Within r2SCAN ΔSCF on r2SCAN+rVV10 geometries, a Si atom (in C3H9O4Si; bonded to 2 O and C, and to O of the surface) of the adsorbed product of the step O-SiHMe(OEt)* + O3 → O-SiMe(OEt)(OOOH)* (earlier: SiHMe(OEt)2 binds at O-H and loses OEt as EtOH) on α-cristobalite SiO₂(101) with 4.9 Q³ silanols/nm² (surface coverage 0.61 nm⁻²) (remark: its lab check passed, but had no case like this; the product may have lower forms) is found to have an E_B(Si 2p3/2) (adsorbate-free surface E_vac = 0, calibrated to one experimental line) of 108.14 eV, an E_B(Si 2p3/2) − E_B(substrate Si 2p3/2) of -0.51 eV, a Si 2p3/2 initial-state shift vs. the substrate line of -0.38 eV and a final-state contribution to the Si 2p3/2 core-level shift relative to the substrate peak of -0.13 eV.
Within HSE06 ΔSCF on r2SCAN+rVV10 geometries, a surface Si atom (bonded to F and 3 Si, and to O of the adsorbate; 1.4 Å below the adsorbate-free surface's top heavy atom) beside intact adsorbed AlMe2(OiPr) on fluorine-passivated Si(100)-2×1 surface with a single F on every dimer atom (surface coverage 0.85 nm⁻²) (remark: its lab check passed, but had no case like this; at best metastable, as a reacted form is lower) is found to have an E_B(Si 2p3/2) (adsorbate-free surface E_vac = 0, calibrated to one experimental line) of 107.36 eV and an E_B(Si 2p3/2) − E_B(substrate Si 2p3/2) of 1.64 eV.
Within HSE06 ΔSCF on r2SCAN+rVV10 geometries, a Si atom (bonded to 4 F, and to O of the surface) of intact adsorbed SiF4 on bare monoclinic HfO2(001) (coverage 0.95 per nm²) (remark: its lab check passed, but had no case like this; the surface is metastable, as it has a lower form; at best metastable, as a reacted form is lower; a bond of the surface opens) is found to have an E_B(Si 2p3/2) (adsorbate-free surface E_vac = 0, calibrated to one experimental line) of 110.23 eV.